{"formula": "neutral Ag atom interacting with a neutral Ir atom in vacuum", "case": "lowest potential curve found, separated-atom asymptote set to zero", "xc": "scalar-relativistic Hartree-Fock", "remark": "not checked against measurements; lacks spin-orbit coupling, which matters here", "potential energy of interaction with the atoms 1.1 Å apart [eV]": 171.3, "potential energy of interaction with the atoms 1.2 Å apart [eV]": 111.4, "potential energy of interaction with the atoms 1.3 Å apart [eV]": 73.26, "potential energy of interaction with the atoms 1.4 Å apart [eV]": 48.90, "potential energy of interaction with the atoms 1.5 Å apart [eV]": 32.73, "potential energy of interaction with the atoms 1.6 Å apart [eV]": 21.93}
{"formula": "reaction 8/3 RhAl(s) + Rh(acac)(CO)2(g) → 4/3 Al2O3(s) + 11/3 Rh(s) + 21/4 C(s) + 7/4 CH4(g)", "case": "acac: acetylacetonate", "xc": "r²SCAN+rVV10//rev-vdW-DF2", "remark": "this method missed its lab check, putting depositions too far uphill", "ZPE-uncorrected reaction energy (electronic energies only) [eV]": -11.25, "reaction free energy at 200 °C with each gas at 1 bar [eV]": -10.84, "reaction free energy at 300 °C with each gas at 1 bar [eV]": -10.74, "reaction free energy at 400 °C with each gas at 1 bar [eV]": -10.62}
{"formula": "NH2/NH-terminated amorphous Si3N4 (4.3 NH2/nm², 4.3 NH/nm²)", "case": "MoO2Cl2 adsorbed on a full inhibitor layer of butanoic acid (bound by nPrCOOH + NH2* → C4H7O2* + NH3; 4.3 per nm²), 1.16 nm² periodic slab, gas held at 10 Pa", "xc": "transition-state theory on HSE06-D3(BJ)//r²SCAN+rVV10", "remark": "not checked against measurements; one patch of a glass that a learned potential made; the slab has a lower form; with estimated vibrations", "log₁₀ of the equilibrium fractional surface coverage of the undissociated molecule at 400 °C, reactions excluded": -4.9}
{"formula": "IGZO", "sg": "P2/m", "case": "pair made of a Zn-on-Ga antisite defect and a Sn substitutional on In, Ga and Zn ordered in rows, charge +1, spin 1/2, on the In site with 6 O at a mean 2.19 Å, about Cs symmetry, nucleus: O with 1 Zn at 2.00 Å and 3 In at 2.16 to 2.17 Å, 2.89 Å from the atom with the most spin, mean of 2 alike", "xc": "HSE06", "principal component of A(¹⁷O) with the smallest absolute value [MHz]": 1.89, "principal component of A(¹⁷O) with the second-largest magnitude [MHz]": 2.07, "principal component of A(¹⁷O) with the largest absolute value [MHz]": -12.9, "A_iso^core(¹⁷O) [MHz]": 4.01}